{"compound": "dimerized Si0.5Ge0.5(100) (2×1) precovered with one H per dimer atom and loaded with an additional 4.9 HCl per nm²", "system": "recoil ejection of SiCl3 from the surface, outward momentum normal to the surface imparted to the entire SiCl3 moiety, attached via 1 Si–Ge bond with its Si lying 1.18 Å beneath the topmost atom, 1.22 nm² simulation cell, 0 K", "method": "DFT-r2SCAN", "Si–Ge internuclear separation for the bond holding it to the surface before the recoil is applied [Å]": 2.38, "mean Si-Cl bond length within the group (before the kick) [Å]": 2.04, "initial net Bader charge of the group [e]": -0.04}